Calculated properties

## tetragonal Ti2CuSn intermetallic in No. 139
PET-OMat, harmonic, on a structure that the potential relaxed and DFT didn't results
lowest optical phonon at Γ (negative if imaginary) by a learned potential: 127 cm⁻¹
highest phonon at Γ without the LO shift by a learned potential: 267 cm⁻¹
lowest phonon among the waves that double the cell (negative if imaginary) by a learned potential: 77 cm⁻¹
most imaginary phonon (negative, or 0 if there is none) by a learned potential: 0 cm⁻¹
top of the phonon spectrum by a learned potential: 286 cm⁻¹
mean phonon frequency by a learned potential: 163 cm⁻¹

## orthorhombic Sr5GeAs2 in No. 63
PET-MAD, harmonic, on a structure that the potential relaxed and DFT didn't results
lowest optical phonon at Γ (negative if imaginary) by a learned potential: -37 cm⁻¹
highest phonon at Γ without the LO shift by a learned potential: 180 cm⁻¹
lowest phonon among the waves that double the cell (negative if imaginary) by a learned potential: -35 cm⁻¹
most imaginary phonon (negative, or 0 if there is none) by a learned potential: -37 cm⁻¹
top of the phonon spectrum by a learned potential: 197 cm⁻¹